Calculated properties

Within a test of r2SCAN+U's magnetic order (no splitting calculated), monoclinic CuMgNi2O4 [C2/m, no. 12] (remark: not an altermagnet) is found to have a mean altermagnetic spin-splitting energy calculated with the HSE06 hybrid functional of 0.000 eV.
orthorhombic MgNiO2 [Pnnm, no. 58] was studied in HSE06, where its mean altermagnetic spin-splitting energy calculated with the HSE06 hybrid functional equals 0.070 eV.
Within HSE06, Sr5Fe3F19 [Cc] is found to have a mean altermagnetic spin-splitting energy calculated with the HSE06 hybrid functional of 0.006 eV.
orthorhombic Li2Fe3O5 [Cmcm, no. 63] was studied in a test of r2SCAN+U's magnetic order (no splitting calculated), where its mean altermagnetic spin-splitting energy calculated with the HSE06 hybrid functional equals 0.000 eV.